Q: What does rVV10 give for PdSe (space group P63mc, No. 186)?
A: The density of states within about 0.2 eV of the Fermi level is 0.935 states/eV per atom, the mean Fermi velocity is 4.407 10⁵ m/s and the energy relative to the R-3m structure is 132.8 meV/atom.

Q: What does B1WC give for Al4B2N2As3P (space group P1, No. 1)?
A: The computed smallest direct gap is 1.035 eV and the median energy of the optical transitions is 5.878 eV.

Q: What does rev-vdW-DF2 give for BiInRbH (space group P3m1, No. 156) (remark: without LO-TO splitting)?
A: The highest zone-center phonon frequency is 1317 cm-1.

Task: estimate the DFT-r2SCAN result for InGeP (space group P3m1).
Answer: volume 24.8 Å³/atom

Q: What does DFT-r2SCAN give for Mn2B2Ga (space group Cmmm)?
A: The density of states within about 0.2 eV of the Fermi level is 0.710 states/eV per atom, the spin polarisation near the Fermi level is -19.28 % and the largest spin moment on one atom is 1.926 μB.

Task: estimate the DFT-r2SCAN result for RhCo3Ag3Cu (space group P-4m2) (-2.25% biaxial strain in the (110) plane).
Answer: density of states within about 0.2 eV of the Fermi level 0.773 states/eV per atom, spin polarisation near the Fermi level -66.97 % and largest spin moment on one atom 2.058 μB

Task: estimate the DFT-PBEsol result for CoZnAl2 (space group Cmcm).
Answer: longitudinal speed of sound in a polycrystal 6.002 km/s, transverse speed of sound in a polycrystal 3.305 km/s and elastic Debye temperature 461.4 K

Task: estimate the TPSS result for Sc2O3 (space group R3m, No. 160) (remark: doubtful: it includes the strain energy of another functional's geometry).
Answer: energy relative to the C2/m structure 67.21 meV/atom

Task: estimate the DFT-r2SCAN result for Fe6SnSi (space group P4/mmm) (+2.4% uniaxial strain along [110]).
Answer: computed band gap 0.00 eV

Q: What does DFT-PBEsol give for Al5CuIrTi (space group P3m1, No. 156) (under biaxial strain of +1% in the (0001) plane)?
A: The volume is 15.4 Å³/atom.

Task: estimate the PET-MAD-S 1.6 (machine-learned potential) result for RuHfTa6 (space group I4/mmm, No. 139).
Answer: volume 17.7 Å³/atom

Task: estimate the rev-vdW-DF2 result for Pt2ZnGa2 (space group P-3m1).
Answer: volume 16.4 Å³/atom

Q: What does WC give for Pt3Pd9Hf2Sc2 (space group C2/m, No. 12)?
A: The density of states within about 0.4 eV of the Fermi level is 0.483 states/eV per atom.

Q: What does HSEsol give for InCr4Mo (space group F-43m, No. 216)?
A: The bulk modulus is 259 GPa.

Q: What does DFT-HSE06 give for MgSnPBi (space group I212121, No. 24)?
A: The mean electron effective mass is 0.06 m_e.

Q: What does DFT-PBEsol give for Ga2InAg3Se6 (space group C2/m, No. 12) (+4.5% uniaxial deformation along [100], cell otherwise fixed)?
A: The density of states within about 0.4 eV of the Fermi level is 0.355 states/eV per atom, the energy relative to the unstrained cell is 13.02 meV/atom and the uniaxial stress, positive in tension is 4.263 GPa.

Task: estimate the DFT-PBEsol result for Ta5Sb (space group Cmmm, No. 65).
Answer: lowest optical phonon at the zone centre (negative if imaginary) 54.38 cm⁻¹

Task: estimate the DFT-PBEsol result for Cr7S8 (space group C2/m, No. 12) (remark: not the ground state).
Answer: mean distance from the S site to its first shell of neighbours 2.372 Å

Q: What does MACE-MPA-0 (machine-learned potential) give for Mo3W2Ta3 (space group Pmmm, No. 47) ((001) in-plane biaxial strain of +2%, no out-of-plane cell relaxation)?
A: The energy relative to the unstrained cell is 27.05 meV/atom and the mean in-plane stress, positive in tension is 12.28 GPa.

Task: estimate the r²SCAN0 result for Zn2Cs2AsP (space group P-6m2, No. 187).
Answer: computed band gap 1.79 eV

Task: estimate the rev-vdW-DF2 result for SeS2 (space group Pa-3, No. 205).
Answer: formation energy 0.35 eV/atom

Task: estimate the DFT-r2SCAN result for PtTe2 (space group Pa-3).
Answer: bulk modulus 100 GPa

Q: What does WC give for CoNi5Al (space group I4mm)?
A: The net magnetic moment is 0.54 μB/atom.

Task: estimate the AM05 result for Ni9InSn2 (space group P-6m2).
Answer: volume 13.4 Å³/atom